Calculated properties

At the DFT (r2SCAN) level, Au on Ga's site in CuAu-ordered GaAlAs2 in P-4m2 (an ordered alloy) shows a net atomic charge of Au from Bader analysis, defect charge state 0 of -0.22 e, a net atomic charge of Au from Bader analysis, defect charge state -1 of -0.26 e and a net atomic charge of Au from Bader analysis, defect charge state -2 of -0.31 e.